DFT results

* monoclinic zirconium oxide, C on the O site paired with Y on the Zr site, charge 0, spin 1/2, on the O site with 3 Zr at a mean 2.09 Å, about C1 symmetry, nucleus: Zr with 7 O at 2.07 to 2.26 Å, 3.12 Å from the atom with the most spin: DD-PBE0 on HSE06 geometries (remark: the isotropic part lacks core polarization) axial ⁹¹Zr hyperfine coupling b (A∥ = a + 2b) -1.03 MHz
* interstitial N at the coincidence interface of Si-terminated NiSi2(111) with N-terminated TiN(111), area per solute 0.88 nm², supercell with 7:12 surface cells, rotation angle 10.9°, in-plane strains in TiN of -2.8% and -2.8%: RPBE (remark: the same calculation in r2SCAN missed its lab check; an idealized interface, with no sites tried inside the TiN; the fracture surfaces are metastable; the conductor would break within itself first) Rice-Wang change in the work of separation per solute atom (negative if embrittling) (solute on the TiN fracture surface) 0.20 eV
* Cl-for-H exchanged 4H-SiC(000-1) (12.2 per nm²) starting from one H on every top C, cell area 0.98 nm²: HSE06//r2SCAN+rVV10 (remark: a rebuilt layer, which a real surface needn't reach; on the hexagonally stacked one of this polytype's two terraces; r2SCAN+rVV10 missed its lab check on level shifts) shift of the vacuum level from the unmodified surface (against the potential deep in the slab) 2.85 eV
* cubic aluminum in Fm-3m, substitutional Li dopant: RPBE on r2SCAN geometries (remark: not checked against measurements) solution energy (against bulk Li) -0.37 eV
* amorphous multicomponent oxide with In, Ga and Zn cations in a mole ratio of 5:1:3, Zn atom (bonded to 4 O; 2.81 Å from the defect) at interstitial H (charge -1; as a hydroxyl; nearest metals Zn at 2.5 Å, Zn at 2.8 Å, In at 2.8 Å, In at 2.8 Å and Zn at 2.8 Å): r2SCAN (remark: such values missed their lab check; a learned potential made the glass; it may ionize in a larger cell; metals trap two of the electrons, and in HSE06 such forms are almost never as stable as charge +1; includes a lasting rearrangement of the glass) quadrupole coupling C_Q of ⁶⁷Zn 22.3 MHz, field-gradient asymmetry η 0.35
* Al(CH3)2I(ads) → Al(CH3)I(ads) + CH3(ads) on η2-phase CuAl(001), Al/Cu-terminated, Miller indices referred to axes b < c < a: harmonic transition-state theory on r2SCAN+rVV10//rev-vdW-DF2 (remark: the same calculation in rev-vdW-DF2 missed its lab check on barriers) log10 of the forward rate constant in s⁻¹ (200 °C) 10.1, log10 of the forward rate constant in s⁻¹ (300 °C) 10.6, log10 of the forward rate constant in s⁻¹ (400 °C) 11.0, log10 of the backward rate constant in s⁻¹ (300 °C, per site at unit coverages) 10.2, log10 of the reaction probability per collision from the gas (300 °C) 0.0
* H diffusion along the coincidence interface of Rh(111) with bcc Ta(110), 6:5 surface unit cells, twist angle 19.5°, in-plane strain in Ta of -0.4% and -2.4%: PBEsol (remark: the same calculation in r2SCAN missed its lab check; an idealized interface; metastable, as the host can rebuild around the defect; the defect probably lies lower away from the interface) activation energy including any defect formation (along [-101]) 0.53 eV, activation energy including any defect formation (along [1-21]) 0.53 eV, activation energy in the easiest direction minus the bulk's 0.04 eV, activation energy in the easiest direction minus the bulk's, plus the segregation energy -0.08 eV
* out-diffusion of sulfur at the stepped (211) surface of rhodium, S areal density 1.4 nm⁻², from the energetically preferred site 2.15–4.3 Å below the surface to that in the top 2.15 Å: RPBE on rescaled rev-vdW-DF2 geometries (remark: not checked against measurements; metastable, as a structure with a displaced host atom lies lower; the saddle leads to a state with a displaced host atom; not the effective barrier, as the route passes a lower minimum that would trap the atom) energy of the saddle point relative to the starting site (without zero-point energy) 0.35 eV
* low-cristobalite SiO2(101) covered with OCH3 at an areal density of 4.9 nm⁻², surface O atom (bonded to Si, and to C of the adsorbate; 1.3 Å below the adsorbate-free surface's top heavy atom) beside reacted CO (turned into C2H3O (with CH3 from the slab, on O)), at a coverage of 0.61/nm²: r2SCAN+rVV10 (remark: other products may be lower) bond length O-Si 1.64 Å, bond length O-C (to the adsorbate) 1.36 Å
* amorphous multicomponent oxide with In, Ga and Zn cations in a mole ratio of 1:4:1, O atom (bonded to 2 Ga and 1 Zn at 1.81 to 2.03 Å), no defects, quench #3: LAK on r2SCAN geometries (remark: such values missed their lab check; a learned potential made the glass) quadrupole coupling C_Q of ¹⁷O 5.07 MHz
* orthorhombic platinum silicide in Pnma, MnP prototype, b < a < c setting, pure shear stress on (010) along [001], other strains free to relax: r2SCAN (remark: in r2SCAN the structure is unstable, or nearly so, even before it's strained) distance between the Si-Si neighbours that the load stretches most (at 0% shear strain) 2.867 Å, distance between the Si-Si neighbours that the load stretches most (at 1.4% shear strain) 2.898 Å, distance between the Si-Si neighbours that the load stretches most (at 3.5% shear strain) 2.947 Å, distance between the Si-Si neighbours that the load stretches most (at 7% shear strain) 3.037 Å, distance between the Si-Si neighbours that the load stretches most (at 10.5% shear strain) 3.142 Å, distance between the Si-Si neighbours that the load stretches most (at 14% shear strain) 3.277 Å
* Pca2₁ ZrO2 with Ge on 3.12% and Ce on 3.12% of the cation sites, 0 GPa, one Zr30GeCeO64 quasirandom supercell, spatially uniform +P to −P switching, cross-plane oxygen motion through Pbcm: r2SCAN+rVV10 volume per cation site (at the transition state) 33.10 Å³, computed band gap (at the transition state) 2.40 eV
* Al3Ti in I4/mmm, antisite disorder, D022 structure, long-range order parameter 0.50, where 1 is ordered and 0 random, begun with parallel moments: LDA on PBEsol geometries (remark: a cell changed shape, which a film might not allow; relaxed without spin) density of states at the Fermi level 0.58 states/(eV atom), energy above the perfect crystal 0.169 eV/atom
* In2O3 with an amorphous structure, In atom (neighbours O at 2.13, 2.17, 2.19, 2.22 and 2.33 Å; H at 1.91 Å; nearest metal In at 3.25 Å; 1.91 Å from the defect) at an O vacancy holding one H (charge +1; as H on metal; the missing O was bonded to 4 In; nearest metals In at 2.1 Å, In at 2.1 Å, In at 2.4 Å, In at 2.5 Å and In at 3.5 Å): HSE06 ΔSCF on r2SCAN geometries (remark: not checked against measurements; a learned potential made the glass; without the cell's charged background, about 0.2 eV higher per unit of positive charge) core-level In 3d binding-energy shift (relative to its element's mean in the defect-free film) 0.27 eV
* amorphous In-Ga-Zn oxide (In:Ga:Zn = 4:2:3), O atom (bonded to 2 In and 2 Ga; to 2 In and 1 Ga without the defect; 2.90 Å from the defect) at an O vacancy holding one H (charge -1; as H on metal; the missing O was bonded to 1 In, 1 Ga and 2 Zn; nearest metals Ga at 1.7 Å, Zn at 1.9 Å, Zn at 1.9 Å, In at 2.6 Å and Ga at 3.2 Å): r2SCAN (remark: such values missed their lab check; a learned potential made the glass; metals trap two of the electrons, and in HSE06 such forms are almost never as stable as charge +1) quadrupole coupling C_Q of ¹⁷O 2.70 MHz, field-gradient asymmetry η 0.70
* gallium(III) arsenide, Mg on the Ga site paired with Si on the Ga site, charge 0, Cs symmetry, atom: the defect's Mg, with 4 As as neighbours: r2SCAN on-site force constant (stiffest axis, with all other atoms held) 8.08 eV/Å², on-site force constant (middle axis, with all other atoms held) 7.82 eV/Å², on-site force constant (softest axis, with all other atoms held) 7.18 eV/Å²